DFT results

r²SCAN+rVV10 predicts that a (001)-oriented surface of ZrNb$_2$S$_7$ (space group No. 11) has a WF of 6.10 eV.
derived from the study of a defect (r²SCAN, against HSE06's band edges), and from the study of self-trapping (r²SCAN, with the carrier's self-interaction removed) predicts that BT2 (BaTi$_2$O$_5$) (space group No. 5) has an energy cost of replacing a hole with a proton of -1.41 eV.
DFT-r2SCAN gives the (11-20) surface of Mn7Ni8Al5 (space group R3m) a WF of 4.63 eV.
r²SCAN+U predicts that Cu$_2$MoO$_4$ (space group No. 88) has a volume of 19.0 Å³/atom.
DFT (LDA) predicts that the H interstitial in TaSiAs (space group No. 129) has a binding energy of an extra hydrogen atom to the host lattice of -1.04 eV, a change in cell volume induced by one extra hydrogen atom of 3.4 Å³ and a net cell magnetic moment change ΔM for one added H atom of 0.00 μB.
r²SCAN+rVV10 predicts that Cs$_2$Ba$_2$SrO$_4$ (space group No. 12) has a magnetic moment of 0.00 μB per atom.
DFT-r2SCAN predicts that PbAu$_2$O$_4$ (space group No. 88) has a volume of 14.4 Å³/atom.
DFT-r2SCAN gives SnO(SO$_4$) (space group No. 15) a volume of 12.6 Å³/atom.
DFT-r2SCAN predicts that PdCr$_2$O$_6$ (space group No. 136) has a D$_{calc}$ of 5.79 g/cc, an atomisation energy per atom of 4.72 eV atom⁻¹ and a density of states at the Fermi energy of 0.042 per eV per atom.
DFT-r2SCAN gives V$_4$Au$_2$C$_3$ (space group No. 187) a calculated energy band gap of 0.00 eV.
DFT-HSE06 predicts that PbVO$_3$(OH) (space group No. 2) has a calculated energy band gap of 3.75 eV.
DFT-r2SCAN predicts that TaW$_2$Mo (space group No. 1) (species: O2) has an energy liberated on incorporation of O$_2$ of 8.35 eV per molecule and a first-step gravimetric O$_2$ capacity of 1.6 %.
r²SCAN+U predicts that AgMo2(PO4)3 (space group C2) has a formation energy of -2.18 eV atom⁻¹.
r²SCAN+U+rVV10 gives a (0001)-oriented surface of NiTcAsO$_7$ (space group No. 147) an E$_{vac}$ − E$_{VBM}$ (semilocal DFT) of 8.99 eV and a semilocal electron affinity χ = E$_{vac}$ − E$_C$ of 5.75 eV.
DFT-r2SCAN gives Ac5Ni2Pd2In (space group P4/mbm) a magnetic moment of 0.00 μB per atom.
DFT-HSE06 predicts that AuInO$_2$ (space group No. 63) has a calculated energy band gap of 0.92 eV.
DFT-HSE06 predicts that La2GeTe (space group R-3m) has a magnetic moment of 0.00 μB per atom.
evGW0 predicts that Y$_2$AgGaO$_5$ (space group No. 157) has a calculated energy band gap of 4.46 eV.
DFT-r2SCAN predicts that a (101)-oriented surface of sodium yttrium orthosilicate (NaYSiO$_4$) (space group No. 62) has an E$_{surf}$ of 1.14 J/m².
r²SCAN+rVV10 gives Li$_2$NdCuOSe$_2$ (space group No. 129) a D$_{calc}$ of 5.43 g/cc.
HSEsol gives Rb3TlCu2Nb2O2Te6 (space group P21) a calculated energy band gap of 1.89 eV.
r²SCAN+rVV10 predicts that GdVSb$_{17}$As$_5$S$_{36}$ (space group No. 1) has a formation energy of -0.39 eV atom⁻¹.
r²SCAN+U predicts that CuBe$_3$CoO$_5$ (space group No. 186) has a volume of 8.0 Å³/atom.
r²SCAN+rVV10 gives Mg$_5$In$_4$Ga$_2$O$_8$(PO$_4$)$_4$ (space group No. 12) a magnetic moment of 0.00 μB per atom.
DFT-r2SCAN predicts that K6MgO4 (space group P63mc) has a volume of 18.5 Å³/atom.
r²SCAN+rVV10 gives lanthanum sulfochloride (LaSCl) (space group No. 216) a magnetic moment of 0.00 μB per atom.
DFT-HSE06 predicts that La$_4$AgCu$_3$O$_4$Se$_4$ (space group No. 111) has a calculated energy band gap of 2.49 eV.
DFT-r2SCAN gives a (001)-oriented surface of K$_2$BaAu$_4$ (space group No. 51) an E$_{surf}$ of 0.16 J/m².
DFT-PBEsol gives dibarium silicide (Ba$_2$Si) (space group No. 62) a B$_0$ of 25 GPa.
DFT-HSE06 predicts that Zn$_4$PS$_2$I (space group No. 82) has a calculated E$_{gap}$ with SO coupling of 2.64 eV and an energy above the lowest-energy combination of other phases of 38 meV/atom.
derived from HSE06, and from the study of self-trapping (r²SCAN, with the carrier's self-interaction removed), with any spin-orbit correction gives K$_8$Zn$_8$Mo$_{12}$O$_{47}$(O$_2$) (space group No. 1) a calculated E$_g$ (incl. any SOC shift) − STH level depth of 1.59 eV.
DFT-r2SCAN predicts that Ta$_7$MoN$_8$ (space group No. 187) has a B$_0$ of 361 GPa.